First-principles data

formula; symmetry; case; theory; remark; result; experiment
Zn3PI3; Pm; -; HSE06 with spin-orbit coupling; -; "Rashba spin-orbit coupling parameter at the top of the valence band in HSE06 0.36 eV Å; overall uniaxial spin fraction at the conduction band minimum in HSE06 50 %; difference between the minimum direct gap and the fundamental gap (HSE06+SOC) 0.00 eV; overall weight of one spin axis in the VB-edge spin texture with the HSE06 hybrid functional 100 %; valley splitting Δ_v of the valence band edge at the HSE06 level 0.000 meV"; -
ThSbTe; I4/mmm; -; r²SCAN; -; intrinsic resistivity at 300 K 41.7 μΩ-cm; -
Ta2MoTc; Fm-3m; -; r²SCAN; -; "calculated density 14.17 g cm⁻³; signed distance to the hull of all other phases (positive above) 7 meV/atom; crystal binding energy relative to isolated atoms 7.34 eV atom⁻¹; density of states at the Fermi energy 0.56 per eV per atom"; -
BeP2O6; P1; -; r2SCAN+rVV10; -; "calculated density 2.33 g cm⁻³; crystal binding energy relative to isolated atoms 5.62 eV atom⁻¹"; -
Ac2CoGaO6; Fm-3m; -; r2SCAN+U; -; "calculated density 9.50 g cm⁻³; signed distance to the hull of all other phases (positive above) 5 meV/atom"; -
HfTi2B4; Immm; -; PET-OMAD, quasi-harmonic to first order (on a structure that the potential relaxed and DFT didn't); -; "α_L (directional avg., 300 K, ML potential) 7.2 ×10⁻⁶ K⁻¹; mean α_L (ML potential, 300–1000 K) 9.0 ×10⁻⁶ K⁻¹; mean Grüneisen constant at room temperature using a machine-learned force field 1.49; α_a(300 K) from a machine-learned interatomic potential 5.0 ×10⁻⁶ K⁻¹; linear thermal expansivity parallel to b at room temperature (machine-learned force field) 10.6 ×10⁻⁶ K⁻¹; α_c (300 K, MLIP) 5.9 ×10⁻⁶ K⁻¹"; -
HfAsNBr2; P21/m; -; r2SCAN+D4; -; V/N 24.7 Å³ per atom; -
Th4Si3Te2; P-6m2; -; r²SCAN; the magnetic order is undecided; magnetic moment per atom 0.07 μB/atom; -
RbMg2BiTe; I4mm; -; HSE06; -; computed smallest direct gap 2.03 eV; -
Li3PS4; I-43m; -; the Wannier-Mott model (on r2SCAN's masses and permittivity); -; "excitonic binding energy E_B from the Mott–Wannier model 0.208 eV; a_exc (Wannier-Mott) 7.4 Å"; -
LiAgNb2O6; R3; -; G₀W₀@r2SCAN (with r2SCAN's spin-orbit coupling added); -; "computed direct QP gap (G₀W₀+SOC) 3.91 eV; computed ΔE_g (direct minus fundamental, SOC-corrected G0W0) 0.09 eV"; -
CuAu-ordered CuGaS2; -; no spin; HSE06; -; formation energy -0.72 eV atom⁻¹; -
KBe4As3; P4/mmm; -; r²SCAN; -; ε(0) 14.8; -
TlLaCd3Se5; R3m; -; r2SCAN+rVV10; -; formation energy -1.08 eV atom⁻¹; -
ZrBe2; P6/mmm; -; r²SCAN; -; formation energy -0.19 eV atom⁻¹; -
Cu3BO3; R32; -; HSE06; -; computed band-gap energy 1.18 eV; -
LiIr; P-6m2; -; r2SCAN, for its lowest face; -; "surface energy γ 1.43 J m-2; work function Φ 1.97 eV"; -
KLiZnS2; I-4m2; -; DD-r2SCANH with spin-orbit coupling; -; computed band-gap energy 4.66 eV; -
KNaB10C2; I4/m; -; G₀W₀@r2SCAN; -; "minimum direct G0W0 band gap (r2SCAN starting point) 2.37 eV; smallest vertical gap minus band gap by single-shot GW on r2SCAN orbitals 0.00 eV"; -
LiAlF4; F-43m; -; PBE0; -; magnetic moment per atom 0.00 μB/atom; -
SbOF; Pnma; -; r²SCAN; -; "calculated density 4.53 g cm⁻³; signed distance to the hull of all other phases (positive above) 20 meV/atom; crystal binding energy relative to isolated atoms 3.98 eV atom⁻¹"; -
KScTe2; R-3m; -; HSE06; -; computed band-gap energy 1.60 eV; -
Ca3As2P; P-62m; -; r2SCAN+rVV10; -; V/N 25.2 Å³ per atom; -
ZnZrNI3; Pmmn; -; HSE06; -; computed band-gap energy 1.73 eV; -
CaP2O6; C2/c; -; HSE06; -; computed smallest direct gap 7.81 eV; -
TeBr2Cl2; P2/c; gap: G0W0, wavelength: 589, thickness: 500; r2SCAN+rVV10 with independent particles and G0W0's gap, at long wavelengths; -; "independent-particle refractive index in the long-wavelength limit 2.19; long-wavelength birefringence in the independent-particle approximation 0.236"; -
CdSnF6; R-3; -; r²SCAN; -; computed smallest direct gap 4.84 eV; -
Hf4In5Al; P4/m; -; r2SCAN, from the optical spectrum; -; plasma frequency ω_p of the free electrons 3.71 eV; -
PbReO4I; Pmn21; -; r2SCAN+rVV10; -; formation energy -1.52 eV atom⁻¹; -
Tc6RuRh; Pmm2; -; r²SCAN; -; V/N 14.0 Å³ per atom; -
MnBr2; Fd-3m; -; r2SCAN+U+rVV10; -; "maximum magnetic moment on an individual atom 4.56 μB; saturation magnetisation μ_0M_s 0.00 T; lowest energy among non-FM spin configurations, referenced to FM -1 meV per magnetic atom"; MnBr2 (CdI2 type, P-3m1): ordered moment 5 μB (for Mn)
AgTaNbS4; P3m1; -; r2SCAN+rVV10; -; "width of the transparency window above the lowest plasmon 0.32 eV; energy width of the hyperbolic regime 0.41 eV; chroma √(a*² + b*²) 7; CIE 1976 lightness (L*) 63; CIELAB a* 1; CIELAB b* -7"; -